Simulation summary

r2SCAN+rVV10 gives a Zr atom (in C7H12NOZr; bonded to O, N and 5 C, and to O of the surface) of the adsorbed product of the step O-Zr(C5H5)(NMe2)2* + H2O → O-Zr(C5H5)(NMe2)(OH)* + HNMe2 (earlier: ZrCp(NMe2)3 binds at O-H and loses NMe2 as HNMe2) on (101) face of alpha-cristobalite SiO2 carrying 4.9 hydroxyls per square nanometre as single silanols (surface coverage 0.61 nm⁻²) (remark: the product may have lower forms) a bond length d(Zr-O) of 1.97 Å, a bond length d(Zr-N) of 2.05 Å, a min. Zr-C bond distance of 2.53 Å, a longest Zr–C bond length of 2.55 Å, a bond length between adsorbate Zr and surface O of 2.00 Å and a height z (z = 0 at the top heavy atom of the adsorbate-free surface) of 1.4 Å.
r2SCAN+rVV10 predicts that a Zr atom (bonded to 4 O) of gaseous tetraethoxozirconium (Zr(OEt)4) (in the isolated-molecule limit) has a bond length d(Zr-O) of 1.94 Å.